DFT results

PET-MAD-S 1.6 (machine-learned potential) gives LuO$_{8}$ScTa$_{2}$ (Cm) ([100] axis strained uniaxially by -3%) a strain energy of 7.841 meV/atom and a uniaxial stress (tension positive) of -5.880 GPa.
PBE+D3(BJ) predicts that Nb2WMoS8 (Pmm2) (+2% uniaxial strain along [100]) has a strain energy of 4.179 meV/atom and a uniaxial stress (tension positive) of 3.676 GPa.
PET-MAD-S 1.6 (machine-learned potential) predicts that Au$_{3}$La$_{2}$Sb (Pmm2) ((001) biaxial strain, ε = -0.5%) has a strain energy of 0.331 meV/atom and a mean in-plane normal stress in the tension-positive convention of -0.422 GPa.
PET-OMat-S (machine-learned potential) predicts that Ba$_{2}$O$_{6}$SnTi (P4/mmm) ((001) biaxial strain, ε = +4.5%) has a strain energy of 43.86 meV/atom and a mean in-plane normal stress in the tension-positive convention of 10.33 GPa.
PET-MAD-S 1.6 (machine-learned potential) predicts that In$_{5}$S$_{2}$Te$_{3}$ (I4/mmm) ([100] axis strained uniaxially by -1.5%) has a strain energy of 1.062 meV/atom and a uniaxial stress (tension positive) of -0.839 GPa.
LDA gives HfSSe (P3m1) ((0001) biaxial strain, ε = +3%) a strain energy of 18.66 meV/atom and a mean in-plane normal stress in the tension-positive convention of 4.305 GPa.
LDA predicts that BaO$_{6}$PbZr$_{2}$ (Pmm2) ([001] axis strained uniaxially by +3%) has a strain energy of 5.743 meV/atom.
GFN1-xTB (tight binding) predicts that HfN$_{5}$Ti$_{4}$ (I4/m) ([001] axis strained uniaxially by +3%) has a strain energy of 8.017 meV/atom and a uniaxial stress (tension positive) of 8.097 GPa.
PBEsol predicts that a two-dimensional structure of CGePbTe (ε$_{biax}$ = -1% in plane) has a strain energy of 3.947 meV/atom and a mean in-plane stress (σ$_{xx}$ + σ$_{yy}$)/2 (negative in compression) of -2.688 N/m.
PBE predicts that 2H delafossite CuInO$_{2}$ (+1.6% biaxial (11-20) strain at constant perpendicular cell length) has a strain energy of 6.607 meV/atom and a mean in-plane normal stress in the tension-positive convention of 4.791 GPa.
MACE-MPA-0 (machine-learned potential) gives wurtzite AsGa (uniaxial ε_[0001] = +3.6%, ε$_{⊥}$ = 0) a strain energy of 12.04 meV/atom and a uniaxial stress (tension positive) of 4.286 GPa.
r2SCAN predicts that wurtzite InSb (uniaxial ε_[1-100] = +1.5%, ε$_{⊥}$ = 0) has a strain energy of 1.697 meV/atom and a uniaxial stress (tension positive) of 1.038 GPa.
PBEsol gives HfO$_{4}$Ti (P2$_{1}$) ([001] axis strained uniaxially by +1%) a strain energy of 0.633 meV/atom and a uniaxial stress (tension positive) of 2.309 GPa.
PET-OMAD-S (machine-learned potential) predicts that PtPdSi2 (Pmc21) (+1.5% shear strain between [010] and [100]) has a strain energy of 0.741 meV/atom and a shear stress component of 1.114 GPa.
PBE+D3(BJ) predicts that HfO$_{8}$Si$_{2}$Ta (C2/m) ((100) biaxial strain, ε = -0.75%) has a strain energy of 1.549 meV/atom and a mean in-plane normal stress in the tension-positive convention of -2.682 GPa.
GFN1-xTB (tight binding) predicts that AlGa$_{3}$In$_{2}$N$_{6}$ (Pm) ((001) biaxial strain, ε = -1.5%) has a strain energy of 3.527 meV/atom and a mean in-plane normal stress in the tension-positive convention of -2.716 GPa.
PBEsol predicts that Cd$_{4}$HgSe$_{5}$ (P3m1) ((0001) biaxial strain, ε = -1.2%) has a strain energy of 2.375 meV/atom and a mean in-plane normal stress in the tension-positive convention of -1.006 GPa.
PET-OMAD-S (machine-learned potential) gives Ni5Ga3 (Cmmm) (-1% uniaxial strain along [001]) a strain energy of 0.515 meV/atom and a uniaxial stress (tension positive) of -1.448 GPa.
PET-OMat-S (machine-learned potential) predicts that Cr$_{2}$Si$_{2}$Th (I4/mmm) ((001) biaxial strain, ε = +1%) has a strain energy of 1.424 meV/atom and a mean in-plane normal stress in the tension-positive convention of 1.367 GPa.
Tersoff (force field) gives Ge$_{13}$Si (R3m) (+3% biaxial (10-10) strain at constant perpendicular cell length) a strain energy of 22.89 meV/atom and a mean in-plane normal stress in the tension-positive convention of 5.096 GPa.
PBEsol gives FeZn$_{13}$ (C2/m) ((001) biaxial strain, ε = +1.5%) (remark: doubtful) a strain energy of 3.046 meV/atom.
EAM (force field) predicts that Ti$_{2}$W (I4/mmm) ((001) biaxial strain, ε = +1.5%) has a strain energy of 3.685 meV/atom and a mean in-plane normal stress in the tension-positive convention of 2.422 GPa.
PBE+D3(BJ) predicts that GaInSSe (R3m) ((0001) biaxial strain, ε = +0.8%) has a strain energy of 0.891 meV/atom and a mean in-plane normal stress in the tension-positive convention of 0.770 GPa.
PBE+D3(BJ) predicts that Hf2SSe2Te (P3m1) (+2.25% shear strain between [11-20] and [0001]) has a strain energy of 0.539 meV/atom and a shear stress component of 0.316 GPa.
MACE-MPA-0 (machine-learned potential) predicts that Al$_{5}$Co$_{4}$NbTi$_{2}$ (Pm) ((100) biaxial strain, ε = -0.75%) has a strain energy of 1.108 meV/atom and a mean in-plane normal stress in the tension-positive convention of -1.733 GPa.
PBE+D3(BJ) predicts that laitakarite (Bi$_{4}$Se$_{3}$) (R-3m) ((11-20) biaxial strain, ε = +2%) has a strain energy of 4.710 meV/atom and a mean in-plane normal stress in the tension-positive convention of 1.266 GPa.
CHGNet 0.3.0 (machine-learned potential) predicts that BiO$_{8}$V$_{2}$Y (I-4m2) ((110) biaxial strain, ε = -1.5%) has a strain energy of 2.167 meV/atom and a mean in-plane normal stress in the tension-positive convention of -1.610 GPa.
PET-OMAD-S (machine-learned potential) predicts that Al$_{8}$In$_{2}$P$_{5}$Sb$_{5}$ (Cm) (uniaxial ε_[010] = +4.5%, ε$_{⊥}$ = 0) has a strain energy of 15.21 meV/atom and a uniaxial stress (tension positive) of 4.190 GPa.
LDA predicts that 2H-SSeW (P6$_{3}$mc) (under +5.4% shear between [0001] and [11-20]) has a strain energy of 3.374 meV/atom and a shear stress component of 1.006 GPa.
PBEsol predicts that GeN$_{2}$OSi (Cm) (+2% biaxial (001) strain at constant perpendicular cell length) (remark: doubtful) has a strain energy of 9.302 meV/atom.
PET-MAD-S 1.6 (machine-learned potential) predicts that BrCsI$_{2}$Sn perovskite (P4/mmm) ([100] axis strained uniaxially by +0.75%) has a strain energy of 0.303 meV/atom and a uniaxial stress (tension positive) of 0.279 GPa.
PET-MAD-S 1.6 (machine-learned potential) gives rutile-type O$_{2}$Zr ((001) biaxial strain, ε = +3.6%) a strain energy of 31.86 meV/atom and a mean in-plane normal stress in the tension-positive convention of 10.57 GPa.